First-principles data

Sr3Ca4 (space group I4/mmm) by WC → lowest zone-centre optic mode frequency (negative when imaginary) 50.83 cm⁻¹
Cu₂MoSe₄ (space group I4̄2m, #121), vanadium incorporated on the molybdenum sublattice, on 1 of 5 sublattice sites by DFT (r2SCAN) (remark: doubtful: it includes the strain energy of another functional's geometry) → substitution energy -0.42 eV
Al₇Cu₂LaY₂ (space group C2/m, #12), neutral aluminum vacancy defect (7-fold site), 36 atoms/cell by r2SCAN+D3(BJ) → DOS near EF (about ±0.4 eV) 0.418 states/eV per atom
Ru2Co5 (space group R-3m), (0001) surface, 14.2 Å film by AM05 → total magnetic moment per atom 1.14 μB per atom
hexagonal Ga₂S₃, bromine incorporated on the sulfur sublattice (site 3 of 3), on 1 of 18 sublattice sites by r2SCAN+D4 → substitution energy 1.31 eV
Co₂Fe₂NiPt (space group P3̄m1, #164) by DFT (r2SCAN) → atomic volume 12.1 Å3/atom
LaBiIn2O6 (space group Pmn21) by LAK (remark: doubtful: it includes the strain energy of another functional's geometry) → ΔHf -2.29 eV/atom
BaPd₆Sb₄ (space group P6̄m2, #187), germanium incorporated on the antimony sublattice (9-fold site), on 1 of 12 sublattice sites by DFT (PBEsol) → DOS near EF (about ±0.4 eV) 0.484 states/eV per atom
AlCdSSb (space group R3m, #160), (112̄0) face, 4.3-Å-thick slab by r2SCAN+SOC (remark: doubtful: it includes the strain energy of another functional's geometry) → surface energy γ 0.41 J/m2
Ni5Si2 (space group P2/m), Ag substituting for Ni (11-fold site), 1 in 20 by HISS → DOS near EF (about ±0.4 eV) 0.242 states/eV per atom
Ag₂Zr (space group I4/mmm, #139) by DFT (r2SCAN) → atomic volume 18.8 Å3/atom
BiSb3Se4Te2 (space group Cm), Cl substituting for Se (site 2 of 4), 1 in 12 by rVV10 → substitution energy -0.50 eV